Computed values

r²SCAN gives Cu2GaAlSe2S2 in C2 (remark: signs depend on the cell's orientation) an electronic contribution to the Pockels coefficient r43 of 0.97 pm/V, an electronic contribution to the Pockels coefficient r32 of 0.97 pm/V, an electronic contribution to the Pockels coefficient r61 of -0.55 pm/V, an electronic contribution to the Pockels coefficient r12 of -0.55 pm/V, an electronic contribution to the Pockels coefficient r22 of 0.42 pm/V and an electronic contribution to the Pockels coefficient r41 of 0.34 pm/V.
r²SCAN gives wurtzite AlN in P63mc (remark: signs depend on the cell's orientation) an electronic contribution to the Pockels coefficient r33 of 0.78 pm/V, an electronic contribution to the Pockels coefficient r13 of 0.01 pm/V and an electronic contribution to the Pockels coefficient r51 of 0.01 pm/V.
r²SCAN gives SrGaSbO in P6_3mc (remark: signs depend on the cell's orientation) an electronic contribution to the Pockels coefficient r51 of 0.53 pm/V, an electronic contribution to the Pockels coefficient r33 of 0.85 pm/V and an electronic contribution to the Pockels coefficient r13 of 0.28 pm/V.
r2SCAN and r2SCAN+rVV10 predicts that Sb6O5F8 in P1 (remark: signs depend on the cell's orientation) has an electronic contribution to the Pockels coefficient r51 of -0.58 pm/V, an electronic contribution to the Pockels coefficient r33 of -1.05 pm/V, an electronic contribution to the Pockels coefficient r11 of -0.89 pm/V, an electronic contribution to the Pockels coefficient r42 of -0.59 pm/V, an electronic contribution to the Pockels coefficient r61 of 0.12 pm/V and an electronic contribution to the Pockels coefficient r23 of -0.61 pm/V.
r2SCAN and r2SCAN+rVV10 predicts that BaHgS2 in Pmc2_1 (remark: signs depend on the cell's orientation) has an electronic contribution to the Pockels coefficient r51 of 0.59 pm/V, an electronic contribution to the Pockels coefficient r13 of 0.61 pm/V, an electronic contribution to the Pockels coefficient r23 of 0.92 pm/V, an electronic contribution to the Pockels coefficient r33 of 2.23 pm/V and an electronic contribution to the Pockels coefficient r42 of 0.91 pm/V.
r²SCAN gives orthorhombic MgSnN2 (remark: signs depend on the cell's orientation) an electronic contribution to the Pockels coefficient r33 of 0.22 pm/V, an electronic contribution to the Pockels coefficient r23 of 0.10 pm/V, an electronic contribution to the Pockels coefficient r42 of 0.09 pm/V, an electronic contribution to the Pockels coefficient r13 of 0.37 pm/V and an electronic contribution to the Pockels coefficient r51 of 0.36 pm/V.
r²SCAN gives MgZn2Se3 in Cc (remark: signs depend on the cell's orientation) an electronic contribution to the Pockels coefficient r33 of 2.16 pm/V, an electronic contribution to the Pockels coefficient r62 of 1.46 pm/V, an electronic contribution to the Pockels coefficient r11 of -1.45 pm/V, an electronic contribution to the Pockels coefficient r21 of 1.47 pm/V, an electronic contribution to the Pockels coefficient r42 of -1.04 pm/V and an electronic contribution to the Pockels coefficient r23 of -1.06 pm/V.
r2SCAN and r2SCAN+rVV10 gives 4H-SnSe2 in P63mc (remark: signs depend on the cell's orientation) an electronic contribution to the Pockels coefficient r51 of 2.52 pm/V, an electronic contribution to the Pockels coefficient r13 of 1.93 pm/V and an electronic contribution to the Pockels coefficient r33 of 0.98 pm/V.